First-principles data

Compound  Symmetry  System  Method  Result  measured
ordered Ga0.75Al0.25P0.25As0.75  Pmm2, #25  +0.75% uniaxial strain along [010]  DFT-r2SCAN  unit-cell parameter a 3.975 Å; lattice parameter b 4.006 Å; c-axis length 11.18 Å; density ρ 4.591 g/cc; mean nearest-neighbor separation 2.427 Å; minimum first-shell distance around As 2.446 Å  -
Rb2HfBr4I2  C2/m, #12  -  DFT-r2SCAN  unit-cell parameter a 13.74 Å; lattice parameter b 7.716 Å; c-axis length 7.821 Å; density ρ 4.463 g/cc; mean nearest-neighbor separation 2.896 Å; lattice parameter β (conventional cell) 124.1 degrees  -
YZnPO  P4/nmm, #129  -  DFT-r2SCAN  unit-cell parameter a 3.883 Å; c-axis length 8.667 Å; density ρ 5.116 g/cc; mean nearest-neighbor separation 2.344 Å  -
bismuth niobate  I4_1/a, #88  -  DFT-r2SCAN  unit-cell parameter a 5.322 Å; c-axis length 11.34 Å; density ρ 7.564 g/cc; mean nearest-neighbor separation 1.966 Å; average distance from Bi to its 8 nearest neighbors 2.448 Å  BiNbO4 (phase not stated): density 7.297 g/cm³ (from XRD lattice parameters)